DFT results

vdW-DF gives bismuth incorporated on the antimony sublattice (BiSb) (site 8 of 8) in InGa7Sb8 (Cm) (site fraction 1/24) (remark: doubtful: it includes the strain energy of another functional's geometry) a substitution energy of 0.29 eV.
vdW-DF-C09 gives gold incorporated on the silver sublattice (AuAg) (14-fold site) in LaAg8Cu4 (C2/m) (site fraction 1/16) (remark: doubtful: it includes the strain energy of another functional's geometry) a substitution energy of -0.36 eV.
DFT (PBEsol) predicts that Pd substituting for Rh in V4Rh4Co (I4/mmm) (1 in 12) has a substitution energy of 0.51 eV.
DFT (r2SCAN) predicts that gallium incorporated on the silicon sublattice (GaSi) in TbNi2Si2 (I4/mmm) (site fraction 1/10) has a substitution energy of 0.72 eV.
PET-OMat-S (machine-learned potential) gives calcium incorporated on the yttrium sublattice (CaY) in Mg4LaY (F-43m) (site fraction 1/8) a substitution energy of -0.10 eV.
SevenNet-l3i5 (machine-learned potential) predicts that chlorine incorporated on the oxygen sublattice (ClO) (site 2 of 4) in Sc3AlO6 (Cmc2_1) (site fraction 1/24) has a substitution energy of 4.05 eV.
optB88-vdW gives tellurium incorporated on the selenium sublattice (TeSe) (next to 1 Cd and 3 Hg) in Cd2HgSSe2 (P3m1) (site fraction 1/8) (remark: doubtful: it includes the strain energy of another functional's geometry) a substitution energy of 0.31 eV.
DFT (r2SCAN) predicts that manganese incorporated on the copper sublattice (MnCu) in Hf3Cu2Al7 (C2/m) (site fraction 1/6) has a substitution energy of 0.43 eV.
DFT (r2SCAN) predicts that Ca substituting for Na in Rb2Na2ThO4 (C2/m) (1 in 6) has a substitution energy of -1.25 eV.
rVV10 gives tungsten incorporated on the tin sublattice (WSn) (site 1 of 2) in SnS2 (R-3m) (site fraction 1/12) (remark: doubtful) a substitution energy of -0.03 eV.
hybrid DFT (HSE06) predicts that indium incorporated on the silicon sublattice (InSi) (3-fold site) in Yb3Si5 (P31m) (site fraction 1/15) (remark: doubtful: it includes the strain energy of another functional's geometry) has a substitution energy of 1.13 eV.
hybrid DFT (HSE06) predicts that indium incorporated on the mercury sublattice (InHg) in Ag2HgSnTe4 (I-42m) (site fraction 1/4) (remark: doubtful: it includes the strain energy of another functional's geometry) has a substitution energy of -0.03 eV.
AM05 predicts that molybdenum incorporated on the chromium sublattice (MoCr) in TiCr2 (Fd-3m) (site fraction 1/16) has a substitution energy of 0.37 eV.
DFT (r2SCAN) predicts that hafnium incorporated on the titanium sublattice (HfTi) in CuTi2Te4 (I4_1/amd) (site fraction 1/8) has a substitution energy of -0.35 eV.
DFT (PBEsol) gives Ti substituting for Sc in YScCu2Ga2 (P-3m1) (1 in 6) a substitution energy of 0.57 eV.
vdW-DF predicts that Sn substituting for Bi in SrBi2O4 (R-3m) (1 in 8) (remark: doubtful: it includes the strain energy of another functional's geometry) has a substitution energy of -0.03 eV.
rVV10 gives calcium incorporated on the tantalum sublattice (CaTa) (site 2 of 2) in 6R-TaS2 (R3m) (site fraction 1/8) a substitution energy of 0.81 eV.
r2SCAN+SOC gives antimony incorporated on the lead sublattice (SbPb) in PbHg3Te4 (P-43m) (site fraction 1/4) (remark: doubtful: it includes the strain energy of another functional's geometry) a substitution energy of 1.07 eV.
DFT (PBEsol) predicts that arsenic incorporated on the tellurium sublattice (AsTe) (site 2 of 3) in Hg3Zn2Te5 (F222) (site fraction 1/15) has a substitution energy of 0.89 eV.
SevenNet-0+D3(BJ) (machine-learned potential) predicts that Ta substituting for Cu in Cu2ZnGeTe4 (I-42m) (1 in 8) has a substitution energy of 1.41 eV.
PET-OMAD-S (machine-learned potential) predicts that niobium incorporated on the hafnium sublattice (NbHf) in Hf2TiNi (P4/mmm) (site fraction 1/16) (remark: doubtful: the cells may differ in a second way, such as a distortion that only some of them made, so their differences needn't come from the stated change) has a substitution energy of 0.13 eV.
DFT (r2SCAN) gives silicon incorporated on the aluminum sublattice (SiAl) (site 2 of 5) in NbWAl10 (P312) (site fraction 1/40) a substitution energy of 0.30 eV.
vdW-DF-C09 gives nitrogen incorporated on the oxygen sublattice (N_O) (2-fold site) in BaVO3Cl (Pnma) (site fraction 1/24) (remark: doubtful: it includes the strain energy of another functional's geometry) a substitution energy of 4.76 eV.
DFT (r2SCAN) gives P substituting for O in ilmenite-type LiNbO3 (R-3) (1 in 24) a substitution energy of 6.70 eV.